Relaxed structures from a DFT study of a free-standing (112) film of 8 cation layers cut from tetragonal (P42/nmc) HfO2; indexed on a 3.6 × 3.6 × 5.2 Å cell, with 3 HCl taken up on each face per 36 Å² cell

They can include metastable forms, forms that only their symmetry keeps from distorting, and reference structures, such as a clean host or a free molecule. Many lattices were held, and may come from another functional. Learned potentials proposed many of the starting structures, and made any amorphous part.

A film (6 Cl, 6 H, 16 Hf and 32 O atoms), relaxed in r2SCAN+rVV10:
60
Lattice="5.0421 0 0 0 7.2123 0 0 0 31.6" pbc="T T F"
Cl 2.862 0.351 6.998
H 3.264 2.42 7.237
Cl 0.959 4.523 7.281
H 4.37 3.574 7.409
O 3.436 3.308 7.62
H 4.465 5.548 8.347
Cl 0.365 1.25 8.724
O 3.844 5.614 9.111
Hf 2.57 0.239 9.418
Hf 2.364 4.012 9.388
O 1.461 5.848 9.806
O 3.005 2.163 10.001
O 0.678 3.642 10.54
Hf 4.967 5.658 11.088
O 3.649 0.046 11.189
Hf 4.755 2.021 11.222
O 3.314 4.346 11.33
O 1.069 0.484 11.441
O 0.801 5.31 12.841
O 3.557 2.114 12.859
Hf 2.346 0.49 13.027
O 1.043 2.449 13.144
Hf 2.42 4.017 13.157
O 3.301 5.948 13.449
O 1.004 0.248 14.544
O 3.723 3.831 14.727
Hf 4.859 5.818 14.747
Hf 5.014 2.2 14.919
O 3.616 0.684 15.038
O 1.213 4.278 15.124
O 1.301 2.076 16.476
O 3.944 5.659 16.564
Hf 2.539 4.149 16.684
Hf 2.693 0.533 16.852
O 3.831 2.518 16.873
O 1.514 6.099 17.065
O 4.257 0.401 18.144
Hf 0.089 2.33 18.446
O 1.463 3.899 18.458
Hf 0.16 5.855 18.571
O 3.99 4.231 18.741
O 1.715 1.046 18.757
O 1.437 5.868 20.156
O 4.237 1.998 20.271
Hf 2.79 4.329 20.376
O 3.899 6.303 20.407
Hf 2.579 0.69 20.514
O 1.829 2.707 21.063
O 4.543 4.186 21.595
O 1.042 0.501 21.795
Hf 0.139 2.337 22.21
Hf 4.975 6.11 22.181
O 3.702 0.733 22.49
Cl 2.142 5.104 22.874
H 3.081 0.798 23.254
O 4.104 3.041 23.973
H 3.171 2.772 24.186
Cl 1.541 1.827 24.32
H 4.278 3.926 24.36
Cl 4.686 5.993 24.602

A film (6 Cl, 6 H, 16 Hf and 32 O atoms), relaxed in r2SCAN+rVV10:
60
Lattice="5.0421 0 0 0 7.2123 0 0 0 31.4" pbc="T T F"
Cl 2.055 4.021 7.01
H 1.675 6.115 7.288
Cl 3.978 1.036 7.377
H 0.578 0.054 7.468
O 1.511 7.002 7.671
H 0.437 1.979 8.46
Cl 4.574 4.944 8.797
O 1.08 2.073 9.205
Hf 2.354 3.916 9.417
Hf 2.575 0.489 9.466
O 3.457 2.34 9.939
O 1.955 5.833 10.028
O 4.238 0.14 10.632
Hf 5.008 2.141 11.233
O 1.314 3.719 11.196
Hf 0.23 5.749 11.316
O 1.55 0.71 11.409
O 3.939 4.2 11.558
O 3.861 1.969 12.916
Hf 2.564 3.941 13.014
O 1.503 5.695 12.957
O 4.074 6.27 13.137
Hf 2.503 0.422 13.213
O 1.348 2.349 13.383
O 3.786 3.98 14.647
O 1.22 0.296 14.796
Hf 5.017 2.295 14.924
Hf 5.009 5.876 14.933
O 3.734 0.642 15.123
O 1.203 4.231 15.105
O 1.204 2.13 16.606
O 3.778 5.715 16.601
Hf 2.465 0.522 16.727
Hf 2.454 4.129 16.708
O 3.766 2.565 16.834
O 1.239 6.101 16.891
O 3.788 0.464 18.283
O 1.246 4.017 18.327
Hf 4.996 2.358 18.543
Hf 4.988 5.965 18.533
O 1.213 0.658 18.703
O 3.815 4.246 18.738
O 1.247 5.729 20.248
Hf 2.393 0.573 20.326
O 3.748 2.109 20.331
Hf 2.566 4.14 20.332
O 1.196 2.63 20.4
O 3.781 6.284 20.393
O 0.865 0.564 21.659
O 4.083 4.193 21.665
Hf 0.097 5.913 22.028
Hf 0.028 2.446 22.161
O 1.448 4.17 22.364
Cl 3.434 0.453 22.931
H 2.064 4.171 23.141
O 1.082 1.929 23.962
H 1.076 0.981 24.238
H 1.933 2.355 24.262
Cl 3.619 3.359 24.298
Cl 0.767 6.139 24.39
